Simulation summary

## Cd2TeSe (P-4m2)
HSE06 with spin-orbit coupling where it matters, over all directions results
electron effective mass: 0.11 m_0

## barium tin phosphide Ba3Sn2P4 (P2_1/c)
HSE06 with spin-orbit coupling where it matters, over all directions results
electron effective mass: 0.42 m_0

## magnesium zinc selenide MgZn4Se5 (I-4)
HSE06 with spin-orbit coupling where it matters, over all directions results
electron effective mass: 0.16 m_0